{"formula": "Ta3Mo", "sg": "Imma", "case": "(001) surface, 9.2 Å film", "xc": "DFT (PBEsol)", "work function φ [eV]": 4.89}
{"formula": "LaCuSe2", "sg": "P21/c", "case": "P substituting for Se (5-fold site), 6.25% P", "xc": "hybrid DFT (HSE06)", "calculated maximum bandgap in the neighbourhood of the Fermi energy [eV]": 1.500, "calculated E_LUMO − E_HOMO [eV]": 0.000}
{"formula": "imiterite (Ag2HgS2)", "case": "(010) surface plane, 15.7 Å film", "xc": "HSE12s", "E_vac − E_CBM [eV]": 4.44}
{"formula": "HfV3C4", "sg": "R-3m", "case": "(11-20) surface, 7.5 Å film", "xc": "hybrid DFT (HSE06)", "calculated band gap [eV]": 0.00}
{"formula": "Zr4N", "sg": "Cmce, orthorhombic", "case": "(110) surface plane, 8.4 Å film", "xc": "DFT (LDA)", "remark": "doubtful: it includes the strain energy of another functional's geometry", "surface energy γ [J m-2]": 2.51}
{"formula": "HfZr2NbN4", "sg": "R-3m, rhombohedral", "case": "(11-20) surface plane, 8.0 Å film", "xc": "optB88-vdW", "remark": "doubtful: it includes the strain energy of another functional's geometry", "surface energy γ [J m-2]": 2.88}
{"formula": "La8AsP3Te4", "sg": "R-3m, rhombohedral", "case": "neutral La-site vacancy (next to 3 P and 3 Te), 32-atom cell, from the pure elements", "xc": "optPBE-vdW", "remark": "doubtful: it includes the strain energy of another functional's geometry", "formation energy E_f [eV]": 3.35}
{"formula": "MgNi2Ga", "sg": "P4/mmm, tetragonal", "case": "(110) surface plane, 4.1 Å film", "xc": "DFT (PBEsol)", "surface energy γ [J m-2]": 1.37}
{"formula": "La8SnSb3Te4", "sg": "R-3m", "case": "neutral La vacancy (next to 3 Sb and 3 Te), 32-atom cell, from the pure elements", "xc": "MACE-MPA-0 (machine-learned potential)", "formation energy E_f [eV]": 2.83}
{"formula": "CrF5", "sg": "Pbcm, orthorhombic", "xc": "M08-HX", "remark": "doubtful", "calculated maximum bandgap in the neighbourhood of the Fermi energy [eV]": 7.014}
{"formula": "Fe2Co3Ni4", "sg": "C2/m, monoclinic", "xc": "DFT (r2SCAN)", "unit-cell parameter a [angstrom]": 10.87, "unit cell dimension b [angstrom]": 3.343, "lattice parameter c [angstrom]": 5.696, "D_calc [g/cc]": 8.838, "nearest-neighbor distance averaged over all atoms [angstrom]": 2.434, "angle between the a and c axes of the conventional cell [°]": 108.2}
{"formula": "Pb2Sn4S3Se3", "sg": "P-3m1", "case": "(10-10) surface, 7.2 Å film", "xc": "hybrid DFT (HSE06)", "calculated band gap [eV]": 0.88}
{"formula": "cation-ordered orthorhombic ZnTiN2", "case": "vanadium-for-Ti substitution, 1 in 8", "xc": "mBEEF", "net spin magnetisation per cell [Bohr magnetons]": 1, "maximum atom-resolved spin moment [Bohr magnetons]": 0.955}
{"formula": "Y3PtIn3Sn2", "case": "film, in (10-10) orientation,, about 13 Å thick (on the ordered crystal's own axes), with Ge for the outermost Sn", "xc": "DFT (r2SCAN)", "calculated band gap [eV]": 0.00}
{"formula": "HfTa3N6", "sg": "P21/m, monoclinic", "xc": "hybrid DFT (HSE06)", "DOS near E_F (about ±0.4 eV) [states/eV per atom]": 0.175}
{"formula": "A15 Nb3Si", "case": "Cd-for-Si substitution, 1 in 8", "xc": "r2SCAN+D3(BJ)-ATM", "DOS near E_F (about ±0.4 eV) [states/eV per atom]": 1.017}
{"formula": "orthorhombic WP2", "case": "Sn-for-P substitution (4-fold site), 1 in 24", "xc": "DFT (PBEsol)", "DOS near E_F (about ±0.4 eV) [states/eV per atom]": 0.223}
{"formula": "MnSnSe4", "sg": "C2/m", "case": "neutral Se vacancy (next to 2 Mn and 1 Sn), 36-atom cell", "xc": "DFT (r2SCAN)", "DOS near E_F (about ±0.4 eV) [states/eV per atom]": 0.203, "spin polarization near the Fermi level [%]": 53.84, "net spin magnetisation per cell [Bohr magnetons]": 19.47, "maximum atom-resolved spin moment [Bohr magnetons]": 3.807}
{"formula": "Cu3AsSe4", "sg": "I-42m", "case": "Li substituting for Cu (site 2 of 2), 1 in 12", "xc": "DFT (r2SCAN)", "unit-cell parameter a [angstrom]": 5.567, "lattice parameter c [angstrom]": 11.12, "average of the 4 shortest interatomic distances from the doping site [angstrom]": 2.473, "relative change in volume per atom [%]": 0.569}
{"formula": "CaZnIn4", "case": "film, in (110) orientation,, about 13 Å thick (on the ordered crystal's own axes), with Mg for the outermost Ca", "xc": "DFT (PBEsol)", "DOS near E_F (about ±0.2 eV) [states/eV per atom]": 0.371}
{"formula": "HfS3", "sg": "P21/m, monoclinic", "case": "Bi-for-S substitution (site 3 of 3), 1 in 24", "xc": "DFT (LDA)", "remark": "doubtful: it includes the strain energy of another functional's geometry", "ΔE_sub [eV]": 4.24}
{"formula": "LiCaCoH6", "case": "film, in (110) orientation,, about 9 Å thick, with Cl for the outermost H", "xc": "vdW-DF2", "magnetization M [μ_B/atom]": 0.05}
{"formula": "Yb4Os7Ge6", "sg": "Im-3m", "case": "La substituting for Yb, 1 in 8", "xc": "hybrid DFT (HSE06)", "DOS near E_F (about ±0.4 eV) [states/eV per atom]": 0.556}
{"formula": "InGa2TeSe2", "sg": "Cm, monoclinic", "xc": "PBEsol+D3(BJ)", "calculated band gap [eV]": 0.43}
{"formula": "Ni4Au2Si7", "sg": "C2/m", "case": "(001) surface, 14.9 Å film", "xc": "rMS-RPBEl", "DOS near E_F (about ±0.2 eV) [states/eV per atom]": 0.356}
{"formula": "Rb2CuAuCl6", "sg": "I4/mmm, tetragonal", "case": "neutral Cl-on-Au antisite, 40-atom cell", "xc": "DFT (r2SCAN)", "average outward displacement of the defect's nearest neighbors [angstrom]": 0.440, "maximum displacement of a host atom from its unrelaxed position [angstrom]": 0.440}
{"formula": "ordered Na0.5Li0.5YF4", "sg": "Cmcm, orthorhombic", "case": "neutral F-site vacancy (next to 1 Li, 1 Na and 2 Y), 24-atom cell, from the pure elements", "xc": "r2SCAN+D3(BJ)", "formation energy E_f [eV]": 6.98}
{"formula": "BaSi2", "sg": "R-3m", "case": "Ge substituting for Si (site 2 of 2), 1 in 16", "xc": "DFT (r2SCAN)", "ΔE_sub [eV]": -0.18}
{"formula": "Zr4Ru", "sg": "I4/m, tetragonal", "xc": "DFT (r2SCAN)", "DOS near E_F (about ±0.4 eV) [states/eV per atom]": 1.016}
{"formula": "rock-salt InSe", "xc": "hybrid DFT (HSE06)", "DOS near E_F (about ±0.4 eV) [states/eV per atom]": 0.391}
{"formula": "Ga2NAs", "sg": "R3m, rhombohedral", "case": "(11-20) surface plane, 3.6 Å film", "xc": "PET-OMAD-S (machine-learned potential)", "surface energy γ [J m-2]": 0.27}
{"formula": "Hf2ZrCN2", "sg": "C2/m", "case": "O substituting for N, 1 in 10", "xc": "hybrid DFT (HSE06)", "ΔE_sub [eV]": -1.31}